compound & symmetry & case & method & remark & result \\
\hline
KBaI3 & R3c & species: I & r2SCAN+rVV10 & - & decomposition energy for loss of solid I 3.14 eV per I atom; weight loss as iodine in the first decomposition step 45.6 % \\
PdSe2I6 & P-1 & - & optB86b-vdW & the crystal is unstable & decomposition energy for loss of solid I -0.065 eV per I atom \\